Computed values

## V4WRu (space group Cmmm)
DFT-r2SCAN results
orbital-resolved DOS at E_F for V 3d (eV⁻¹ per V atom): 0.45
orbital-resolved DOS at E_F for W 5d (eV⁻¹ per W atom): 0.21
orbital-resolved DOS at E_F for Ru 4d (eV⁻¹ per Ru atom): 0.18

## niobium vanadium selenide Nb3VSe6 (space group P6322, No. 182)
DFT-r2SCAN results
orbital-resolved DOS at E_F for Nb 4d (eV⁻¹ per Nb atom): 0.084
orbital-resolved DOS at E_F for V 3d (eV⁻¹ per V atom): 0.29
orbital-resolved DOS at E_F for Se 4p (eV⁻¹ per Se atom): 0.025